crystal	symmetry	method	result
NH4Te2	I-42m	r²SCAN+rVV10	E_f -0.22 eV atom⁻¹
SrV2O6	P-31m	r2SCAN meta-GGA	E_f -2.74 eV atom⁻¹
Mg2TiZn6	P6/mmm	r2SCAN meta-GGA	titanium 3d occupation number per atom 3.3; occupied Ti 3d band centre relative to EF -1.46 eV; zinc 3d occupation number per atom 10; occupied Zn 3d band centre relative to EF -7.68 eV
LiZrCoGe	F-43m	r²SCAN shifted to the HSE06 gap	long-wavelength refractive index 4.10; clamped-ion dielectric permittivity ε(∞) 16.8; index of refraction at 589 nm 5.15; photon energy hν at the 1 per micron onset of direct absorption 2.44 eV; calculated absorption threshold measured from the band-gap energy 0.72 eV; photon energy hν at the 10 per micron onset of direct absorption 2.50 eV